DFT results

According to HSE06, As on Mg's site in MgO (Fm-3m) (neutral, 1 unpaired electron) has an As–O interatomic distance (4 closest O neighbours) of 2.16 Å, an As–O stretching force constant for the 4 nearest O neighbors of 1.0 eV/Å², an As–O distance (5th to 6th nearest O atoms) of 2.35 Å and a radial spring constant between arsenic and the 5th to 6th closest oxygen atoms of 3.7 eV/Å². According to PBE0-D3(BJ)/SMD//B3LYP-D4, hydrolysis of the Hf–O bond in the HfO2 cluster model Hf(OH)3-OHf(OH)3 by H2O in aqueous solution (1 further explicit water, in pure water, hydrolysis) (remark: this method missed its lab check; the change with temperature is unreliable; the metal has fewer neighbors than in many solids, so may react far more easily than its film; the metal may hold too few waters; ωB97M-V's barriers on metals are below measured ones; forms with a further bridge, which can be much lower, were left out) has a log10(k_Eyring/s⁻¹) per bond at 80 °C in pure water of 7.3 and a log10(k_Eyring/s⁻¹) per bond at 160 °C in pure water of 8.4. At the ωB97M-V/C-PCM//B3LYP-D4 level, the reaction MoO2(OH)-OMoO2OH + CH3COOH (aq, Mo-O cleavage, MoO3 cluster model) (3 further explicit waters, etchant at 1 mol/L, a second alternative to the lowest path found, a path on which the metal first binds the new group) (remark: this method missed its lab check; the metal has fewer neighbors than in many solids, so may react far more easily than its film; the metal may hold too few waters; ωB97M-V's barriers on metals are below measured ones; forms with a further bridge, which can be much lower, were left out) shows a ΔG‡(25 °C, largest rise from reactants or any earlier minimum) of 69.6 kJ mol⁻¹. According to PBEsol on r²SCAN+rVV10 geometries, a free-standing (111) slab of polar orthorhombic (Pca21) Hf0.5Zr0.5O2 with 6 cation layers (polar axis c, Hf and Zr in alternate planes, with 1 × (OH⁻ added on the positive face and H⁺ added on the negative face), doped with 1 Ti for Hf per 45 Å² cell, dopants in the outermost cation layer at the polarization's positive face) (remark: not checked against measurements) has a solution energy relative to rutile TiO2 and monoclinic HfO2 of -0.007 eV per Ti.